{"compound": "the reaction CH2C(C)CH* → CH2CC* + CH* on Ru(0001) precovered with 3.9 O per nm²", "system": "1.02 nm² cell", "method": "optB88-vdW//rev-vdW-DF2", "remark": "the same calculation in rev-vdW-DF2 missed its lab check on clean surfaces' barriers", "activation barrier from the adsorbed reactant [eV]": 0.80, "reverse activation barrier from the separately adsorbed products [eV]": 1.04, "energy of the transition state less that on the clean surface, both relative to the gas [eV]": 0.77}
{"compound": "reaction Mo((CH3)3CN)2(N(CH3)2)* → Mo((CH3)3CN)2* + N(CH3)2* on Mo(111)", "method": "rev-vdW-DF2", "remark": "this method missed its lab check", "activation barrier from the adsorbed reactant [eV]": 0.11}